DFT results

Task: estimate the r2SCAN+rVV10 result for a free-standing (100) slab of tetragonal (P42/nmc) Hf0.5Zr0.5O2 with 8 cation layers (indexed on a 3.6 × 3.6 × 5.2 Å cell, Hf and Zr in alternate planes, with 3 HF taken up on each face per 37 Å² cell) (remark: not checked against measurements; it may have no barrier to the lower form; sensitive to the arrangement of H; only metastable).
Answer: relative change in interlayer spacing from the bulk value for cation layers 7 and 8 (layer 1 at the face with the higher vacuum level) -6.8 %

Q: What does r2SCAN ΔSCF give for an In atom (neighbours O at 2.05, 2.13, 2.21 and 2.33 Å; H at 1.79 Å; nearest metal In at 3.14 Å; 1.79 Å from the defect) at interstitial H (charge -1; as H on metal; nearest metals In at 1.8 Å, Ga at 2.1 Å, In at 2.7 Å, In at 2.9 Å and In at 3.3 Å) in amorphous In-Ga oxide (In:Ga = 3:1) (remark: not checked against measurements; a learned potential made the glass; usually not the lowest form at this charge; without the cell's charged background, about 0.2 eV higher per unit of positive charge)?
A: The In 3d core-level binding energy shift relative to the In average in the defect-free film is -0.21 eV.

Q: What does rev-vdW-DF2 give for Al(CH3)2 adsorbed on the CH3-precovered (7.8 nm⁻²), Al/Ir-terminated IrAl(110) surface (1.02 nm² cell) (remark: an adsorbed state may be short-lived)?
A: The adsorbate net charge from Bader charge analysis is 0.69 e, the Δφ on adsorption is -0.07 eV and the upper end of the adsorbate's harmonic vibrational spectrum is 3029 cm⁻¹.

Task: estimate the r2SCAN ΔSCF result for the (V_Cd + Na_Cd) complex in cubic cadmium(II) telluride (charge -1, atom: Cd with 3 Te at 2.76 to 2.78 Å, 5.1 Å from the defect) (remark: such values missed their lab check, which had only other elements).
Answer: ΔBE(Cd 3d) vs. defect-free bulk 0.36 eV, initial-state contribution to the Cd 3d core-level shift relative to the perfect crystal 0.29 eV and ΔE_B(Cd 3d) due to final-state effects (vs. the pristine host) 0.07 eV